Simulation summary

## cubic Be7Zn24SiTe32 (space group P-43m, cubic), temperature: 300
PET-OMAD, anharmonic (SCPH), static frequency at 300 K, on a structure that the potential relaxed and DFT didn't results
static ω(Γ) of the lowest optical branch at T = 300 K (SCPH, MLIP): 41 cm-1